Computed values

compound & system & method & remark & result \\
\hline
β-gallium oxide & vacancy–Ca defect pair ($\mathrm{V_{O}}$–$\mathrm{Ca_{Ga}}$), charge +3, spin 1, on the Ga site with 4 O at a mean 1.84 Å and the O site with 3 Ga at a mean 1.91 Å, about C1 symmetry, nucleus: O with 3 Ga at 1.85 to 1.98 Å, 2.59 Å from the atom with the most spin & DD-PBE0 on HSE06 geometries & - & ¹⁷O hyperfine coupling (A$_{xx}$ + A$_{yy}$ + A$_{zz}$)/3 -12.0 MHz; ¹⁷O anisotropic HFCC A$_{aniso}$ (A∥ = A$_{iso}$ + 2A_aniso) -8.79 MHz; ¹⁷O C$_Q$ 3.95 MHz; atomic spin population (Voronoi partitioning) 0.098 electrons \\
CH$_3$CH$_2$I(ads) → CH$_3$CHI(ads) + H(ads) on chd-precovered (1.9 nm⁻²) Ru(0001) & 1.59 nm² cell, chd: 1,3-cyclohexadiene & r2SCAN+rVV10//rev-vdW-DF2 & not checked against measurements; an adsorbed state may be short-lived & surface reaction energy ΔE, each adsorbate in its own cell 1.50 eV \\
MgCl$_2$(10$\bar{1}$4) & ligand transfer Cl* + Zn(CH3)2 → CH3* + ZnCl(CH3), which hands CH3 to a top Mg atom (originally bonded to 5 Cl), 1.56 nm² surface cell & r2SCAN+rVV10 & - & zero-point energy change upon adsorption prior to reaction 0.05 eV; ZPVE correction to ΔE$_{rxn}$ (separated products relative to separated reactants) -0.01 eV \\
the reaction Ir(C2H4)2(Cp)* → Ir(C2H4)(Cp)* + C2H4* on Ir(211) precovered with 4.4 CO per nm² & 1.82 nm² cell & rev-vdW-DF2 & this method puts whole depositions too far uphill; an adsorbate's ring lies on the surface, and has nearly left its metal & surface reaction energy ΔE, each adsorbate in its own cell -1.11 eV \\